First-principles data

PBEsol gives a Be3Cd2Se3Te3Zn(10-10) slab in P31m (6.1 Å thick) a mean nearest-neighbour distance of 2.314 angstrom, a separation of the film's two opposite outermost atomic planes of 4.268 angstrom and a smallest interatomic separation of 2.136 angstrom.
PBEsol predicts that Cs2PtHgBr6 in I4/mmm (remark: doubtful) has a harmonic mean of the directional hole effective masses of 0.173 mₑ.
PBEsol gives a CaLaZn(110) slab in I4mm (12.7 Å thick) an E_vac − E_F of 2.9 eV.
PET-OMat-S (machine-learned potential) predicts that P(i)^0 in BGa3P4 in Amm2 (32-atom supercell, referenced to the pure elements) has an energy of formation of 0.9 eV.
PBEsol predicts that CaO4Ti2 in Cmcm has a bulk elastic modulus of 197 GPa.
PBEsol predicts that a (100)-oriented film of Al3MoTi2 (film thickness ~8 Å, plane indexed on the ordered lattice, Si replacing the outermost Al atoms) has an E_vac − E_F of 3.8 eV.
PBEsol predicts that a Pd8Ta(100) slab in I4/mmm (4.1 Å thick) has an E_vac − E_F of 4.8 eV.
revTPSS predicts that InO4W in C2/m (remark: doubtful: it includes the strain energy of another functional's geometry) has a ΔE_f of -1.8 eV per atom.
HSE06 gives the (10-11) surface of Nb6Ru7 in R-3m (4.4 Å film) (remark: doubtful: it includes the strain energy of another functional's geometry) a surface formation energy of 2.6 J m⁻².
r2SCAN predicts that Mo3Ta4 in R3m has a ΔE_f of -0.1 eV per atom.
TM predicts that the (11-20) surface of CaYSeS in R3m (7.9 Å film) (remark: doubtful: it includes the strain energy of another functional's geometry) has a surface formation energy of 1.1 J m⁻².
PET-OMat-S (machine-learned potential) gives a Cr3N(11-20) slab in P6_322 (6.9 Å thick) a surface formation energy of 2.7 J m⁻².
LDA predicts that AuCo2Sn4 in R-3m has a density of states within about 0.4 eV of the Fermi energy of 0.602 states/eV per atom.
r2SCAN+rVV10+SOC predicts that Ga(Al) (next to 6 Al, 2 Cu and 6 Ni) in Al6CoCu2Ni3 in Amm2 (substitution level 1/12) has a density of states within about 0.4 eV of the Fermi energy of 0.376 states/eV per atom.
optB88-vdW gives the (100) surface of SrS3 in Aea2 (13.5 Å film) a surface formation energy of 0.5 J m⁻².
WC predicts that the (010) surface of Ga2PAs in P21/m (17.6 Å film) has an ionization energy of 4.8 eV.
PBEsol gives V(Ca)^0 in BiCaCu in Pnma (simulation box of 24 atoms) a mean radial displacement of the defect's first coordination shell (positive outward) of -0.008 angstrom and a maximum atomic displacement in the host lattice of 0.256 angstrom.
PBEsol predicts that an ordered CdS0.5Se0.5(11-20) slab in P3m1 (8.4 Å thick) has an electron affinity of 4.3 eV.
LDA gives Co2GaY2 in P4/mbm a density of states within about 0.4 eV of the Fermi energy of 0.941 states/eV per atom, a spin polarisation near the Fermi level of -5.83 % and a maximum local spin moment of 0.214 μ_B.
HSE06 gives a (110)-oriented film of CuPt3 (~10 Å thick ({100} of the parent cubic lattice), outermost Pt replaced by Pd) an E_vac − E_F of 5.0 eV.
r2SCAN gives Lu substituting for Ta in Ta2Si in I4/mcm (1 in 16) a density of states within about 0.4 eV of the Fermi energy of 0.541 states/eV per atom.
r2SCAN predicts that MnNi3Se2Te2 in Cmm2 has a density of states within about 0.4 eV of the Fermi energy of 0.621 states/eV per atom.
r2SCAN predicts that LiIn2BiSeS in Imm2 has a Θ_D (elastic) of 186.1 K.
BEEF-vdW predicts that Al(B) in AlB2-type B2Nb in P6/mmm (with 12.5% aluminum) has a density of states within about 0.4 eV of the Fermi energy of 0.353 states/eV per atom.